DFT results

Crystal & System & Functional & avg. bond length (stretching bonds) [Å] \\
\hline
α-cristobalite SiO2(101) with 4.9 single silanols per nm² & band of the symmetric C-H stretch of CH3 bonded to Si (3 modes per cell) at the reacting site before the step O-SiMe3* + SiH2(NEt2)2 → O-SiH2(NEt2)* + SiMe3(NEt2) (earlier: SiMe3(NMe2) binds at O-H and loses NMe2 as HNMe2), 1.6 nm² cell & DFT-PBEsol & 1.104 \\